Crystal & Case & Functional & Remark & Result \\
\hline
amorphous HfO$_2$ with 6.7 OH per 100 Å² of surface & (cyclopentadienyl)trimethoxohafnium adsorbed on a full inhibitor layer of acetic acid (bound by AcOH + OH* → C2H3O2* + H2O; 6.7 per nm²), less one molecule per cell,, supercell area of 1.19 nm² & r2SCAN+rVV10 & not checked against measurements; includes a rearrangement of the surface; one patch of a glass that a learned potential made & adsorption energy for molecular (undissociated) adsorption, negative if favorable -0.91 eV \\
W(110) (clean surface) & tetrakis(dimethylamido)hafnium adsorbed on a full inhibitor layer of acetone (bound by acetone → C3H5O* + ½ H2; 4.7 per nm²), less one molecule per cell,, supercell area of 1.48 nm² & optB88-vdW//r2SCAN+rVV10 & not checked against measurements & adsorption energy for molecular (undissociated) adsorption, negative if favorable -1.10 eV \\
Ru(0001) (clean surface) & bis(ethylcyclopentadienyl)ruthenium adsorbed on a full inhibitor layer of hexanethiol (bound by HexSH → C6H13S* + ½ H2; 5.7 per nm²), less one molecule per cell,, supercell area of 1.57 nm² & transition-state theory on r2SCAN+rVV10 & not checked against measurements; with estimated vibrations & base-10 logarithm of the rate constant for desorption of the intact molecule in s⁻¹ at 150 °C 11.9 \\
amorphous SiO$_2$ with 4.1 OH per 100 Å² of surface & reaction O-[C3H9Si]* + LaCp3 → O-La(C5H5)2* + [C3H9Si]C5H5 (LaCp3 = tris(cyclopentadienyl)lanthanum) at a full inhibitor layer of (dimethylamino)trimethylsilane (bound by SiMe3(NMe2) + H* → SiC3H9* + C2H7N; 2.8 per nm²), less one molecule per cell,, in-plane cell area 1.45 nm², pressure of the gas 10 Pa & transition-state theory on optB88-vdW//r2SCAN+rVV10 & not checked against measurements; one patch of a glass that a learned potential made; the slab has a lower form; with estimated vibrations & log10 of net reaction events per site per second at 150 °C, disregarding competing reactions -24.7; log10 of net reaction events per site per second at 250 °C, disregarding competing reactions -19.9; log10 of net reaction events per site per second at 350 °C, disregarding competing reactions -17.1 \\
Cu(111) (clean surface) & reaction Ru(tmm)(CO)3 → Ru(CO)3* + tmm* (Ru(tmm)(CO)3 = tricarbonyl(trimethylenemethane)ruthenium) at a full inhibitor layer of 1,2,4-triazole (bound by triazole → C2H2N3* + ½ H2; 5.4 per nm²), in-plane cell area 1.48 nm², pressure of the gas 10 Pa & transition-state theory on rev-vdW-DF2//r2SCAN+rVV10 & not checked against measurements; a lower path may exist; from a constrained structure, not a true saddle; the final products' energy is unknown; the inhibitors move aside, over an unknown barrier; with estimated vibrations & log10 of net reaction events per site per second at 150 °C, disregarding competing reactions -22.8; log10 of net reaction events per site per second at 250 °C, disregarding competing reactions -18.5; log10 of net reaction events per site per second at 350 °C, disregarding competing reactions -15.6 \\
TiN(111) with a full layer of O in the places of the next N, and H on one O in three, carrying the product of O-H* + WF$_6$ → O-WF$_5$* + HF & H2 adsorbed, supercell area of 0.93 nm² & r2SCAN+rVV10 & - & change in the cell's dipole moment on adsorption (positive if its positive end points outward) 0.01 e Å; work-function shift on adsorption -0.03 eV; ΔZPE for adsorption 0.05 eV; harmonic ΔS of adsorption at 250 °C and 1 bar -64 J/(mol K) \\